First-principles data

formula & space group & functional & spin magnetisation [T] \\
\hline
Cs2VO(P2O7) & Pnma & r2SCAN + spin-orbit coupling & 0.05 \\
GdNaFr$_2$F$_6$ & Fm$\bar{3}$m, no. 225 & r2SCAN + spin-orbit coupling & 0.42 \\